First-principles data

When the ligand transfer F* + Al(CH3)3 → CH3* + AlF(CH3)2, which hands CH3 to a top In atom (originally bonded to 3 O and 3 F; already with 2 CH3 in place of as many F; already 2.7 Å from its original site) on F-terminated bixbyite In2O3(111) (3.4 F nm⁻²) (cell area 1.78 nm²) is calculated with r2SCAN+rVV10, the Bader charge of the reacting In atom in the activated complex is 1.36 e, the Bader charge of the reacting F atom in the activated complex is -0.81 e, the Bader charge of the reacting Al atom in the activated complex is 2.41 e and the Bader charge of the reacting C atom in the activated complex is -0.44 e.